Calculated properties

Task: estimate the rev-vdW-DF2//r2SCAN+rVV10 result for the reaction MoOCl3* + H2 → MoHCl3(OH)* on amorphous TiO₂ with 4.1 OH per square nanometre, following O-H* + MoOCl₄ → O-MoOCl₃* + HCl (lateral cell area: 1.46 nm²) (remark: not checked against measurements; one patch of a glass that a learned potential made).
Answer: activation energy from the adsorbed state 1.71 eV, E_TS − E(separated reactants) 1.65 eV and ΔE_r for forming the adsorbed products from the non-interacting reactants 0.65 eV